We ran LDA on Hf3Zr3MnSn2 (P-62m) and found that its near-Fermi-level density of states (DOS, window half-width ≈ 0.4 eV) is 1.028 states/eV per atom.
We ran r2SCAN on ZrRh3Zn2 (P-3m1) and found that its near-Fermi-level density of states (DOS, window half-width ≈ 0.4 eV) is 0.347 states/eV per atom.
We ran r2SCAN+rVV10 on Zr substituting for Ti in TiNi2Te3 (P21/m) (1 in 4) and found that its near-Fermi-level density of states (DOS, window half-width ≈ 0.4 eV) is 0.764 states/eV per atom.
When HfZrO2 (P321) is calculated with optB86b-vdW, the near-Fermi-level density of states (DOS, window half-width ≈ 0.4 eV) is 0.068 states/eV per atom.
We ran PBEsol+U on delafossite PdCoO2 and found that its near-Fermi-level density of states (DOS, window half-width ≈ 0.4 eV) is 0.205 states/eV per atom.
When a silver dopant on a gold site in AuAl (Pnma) (x_Ag = 12.5%) is calculated with PBEsol (remark: doubtful: the cells may differ in a second way, such as a distortion that only some of them made, so their differences needn't come from the stated change), the near-Fermi-level density of states (DOS, window half-width ≈ 0.4 eV) is 0.226 states/eV per atom.
We ran r2SCAN on a hafnium dopant on a tantalum site in Ta2NbGa2 (P4/mbm) (1 out of 12) and found that its near-Fermi-level density of states (DOS, window half-width ≈ 0.4 eV) is 0.374 states/eV per atom.
We ran PBEsol on a copper dopant on an iron site in L12 Fe3Pt (1 out of 24) and found that its near-Fermi-level density of states (DOS, window half-width ≈ 0.4 eV) is 1.192 states/eV per atom, its spin polarization near E_F is -28.16 %, its total spin moment m_s of the cell is 62.28 Bohr magnetons and its largest local spin magnetic moment μ_spin is 2.638 Bohr magnetons.
When a neutral missing tin atom (next to 2 Au, 3 Cu, 1 In and 3 Sn) in Au2Cu3InSn6 (Cm) (36 atoms/cell) is calculated with BEEF-vdW, the near-Fermi-level density of states (DOS, window half-width ≈ 0.4 eV) is 0.391 states/eV per atom.
We ran HSE06 on Lu substituting for Sc in ScRuGa5 (P4/mmm) (1 in 4) and found that its near-Fermi-level density of states (DOS, window half-width ≈ 0.4 eV) is 0.300 states/eV per atom.
When a neutral missing calcium atom (site 1 of 2) in Ca2Au2AsSb (P3m1) (24 atoms/cell) is calculated with r2SCAN, the near-Fermi-level density of states (DOS, window half-width ≈ 0.4 eV) is 0.256 states/eV per atom.
When TiPdAl (P6_3/mmc) is calculated with N12, the near-Fermi-level density of states (DOS, window half-width ≈ 0.4 eV) is 0.759 states/eV per atom.
We ran HISS on HfFe4Al (F-43m) and found that its near-Fermi-level density of states (DOS, window half-width ≈ 0.4 eV) is 0.532 states/eV per atom, its spin polarization near E_F is -40.46 % and its largest local spin magnetic moment μ_spin is 2.941 Bohr magnetons.
We ran r2SCAN+rVV10 on Co substituting for Ru in TiRu2Ni2Al3 (Amm2) (25% Co) and found that its near-Fermi-level density of states (DOS, window half-width ≈ 0.4 eV) is 0.464 states/eV per atom.
We ran rev-vdW-DF2 on Co3Se4 (C2/m) and found that its near-Fermi-level density of states (DOS, window half-width ≈ 0.4 eV) is 0.746 states/eV per atom, its spin polarization near E_F is -20.61 % and its largest local spin magnetic moment μ_spin is 1.152 Bohr magnetons.
We ran PBEsol on neutral aluminum on the platinum site in PtCuAl6 (P4/mmm) (32 atoms/cell) and found that its near-Fermi-level density of states (DOS, window half-width ≈ 0.4 eV) is 0.317 states/eV per atom.
When MgTi4SnC2 (P-6m2) is calculated with LAK, the near-Fermi-level density of states (DOS, window half-width ≈ 0.4 eV) is 0.484 states/eV per atom.
When an antimony dopant on a germanium site in Y6Ge2SnSe3 (P-1) (1 out of 6) is calculated with LDA, the near-Fermi-level density of states (DOS, window half-width ≈ 0.4 eV) is 0.249 states/eV per atom.
When a neutral missing gallium atom in ScV2Ga4 (I4/mmm) (28 atoms/cell) is calculated with r2SCAN, the near-Fermi-level density of states (DOS, window half-width ≈ 0.4 eV) is 0.616 states/eV per atom.
We ran r2SCAN on a neutral Mg vacancy (next to 10 Mg and 2 Zn) in Mg14ZnGa (P-6m2) (48-atom cell) (remark: doubtful) and found that its near-Fermi-level density of states (DOS, window half-width ≈ 0.4 eV) is 0.331 states/eV per atom.
When Rh2NiInC (P4/mmm) is calculated with PBEsol, the near-Fermi-level density of states (DOS, window half-width ≈ 0.4 eV) is 0.584 states/eV per atom, the G_VRH is 67.92 GPa, the E_VRH is 185.6 GPa, the C11 is 383.3 GPa, the C12 is 172.8 GPa and the C13 is 163.5 GPa.
We ran LDA (VWN) on Mg2IrZn2 (C2/c) and found that its near-Fermi-level density of states (DOS, window half-width ≈ 0.4 eV) is 0.345 states/eV per atom.
We ran r2SCAN on a neutral Ni vacancy (site 2 of 4) in MgY3Ni8 (Cm) (36-atom cell) and found that its near-Fermi-level density of states (DOS, window half-width ≈ 0.4 eV) is 0.752 states/eV per atom.
We ran r2SCAN on a cobalt dopant on a rhodium site in Ir2Rh (Immm) (1 out of 9) and found that its near-Fermi-level density of states (DOS, window half-width ≈ 0.4 eV) is 0.994 states/eV per atom, its spin polarization near E_F is 4.35 % and its largest local spin magnetic moment μ_spin is 1.946 Bohr magnetons.